Calculated properties

[vdW-DF] C8H18N2O4 (C2/m, No. 12), at 4 GPa (remark: doubtful): hole effective mass (harmonic mean over directions) = 3.972 m_e
[SevenNet-l3i5 (machine-learned potential)] indium(II) telluride, nanosheet, on the lattice of InSe: min. optical phonon freq. at Γ (imag. as negative) = 19.36 cm^-1